Computed values

1. (001)-oriented B1 TaC surface, 4.4-Å-thick slab: GGA-PBEsol density of states within about 0.2 eV of the Fermi level 0.351 states/eV per atom
2. (11-20)-oriented ε-Fe surface, 6.1-Å-thick slab: GGA-PBE (remark: doubtful) density of states within about 0.2 eV of the Fermi level 2.102 states/eV per atom
3. Ca-Ga compound CaGa (space group Cmcm, no. 63): vdW-DF-cx density of states within about 0.2 eV of the Fermi level 0.447 states/eV per atom
4. TiTaN2 (titanium tantalum nitride) (space group P-3m1, no. 164), (10-10) slab, 12.7-Å-thick slab: GGA-PBE density of states within about 0.2 eV of the Fermi level 0.598 states/eV per atom
5. Si2CGe (space group Cm, no. 8): LDA density of states within about 0.2 eV of the Fermi level 0.118 states/eV per atom
6. (10-10)-oriented ε-TaN surface (space group P-62m, no. 189), 7.5-Å-thick slab: AM05 density of states within about 0.2 eV of the Fermi level 0.364 states/eV per atom
7. AgSiF6 (space group P-1, no. 2), freestanding sheet, number of layers: 1: vdW-DF-cx density of states within about 0.2 eV of the Fermi level 0.663 states/eV per atom
8. Ag (space group R-3m), (11-20) surface, 7.2 Å film: SCC-DFTB (tight binding) density of states within about 0.2 eV of the Fermi level 0.294 states/eV per atom